First-principles data

* Hf2Ni12Si7 (hafnium nickel silicide) [P-3]: r2SCAN bulk elastic modulus 198 GPa
* EuIn2As2 (europium indium arsenide) [P63/mmc]: r²SCAN+rVV10 bulk elastic modulus 54 GPa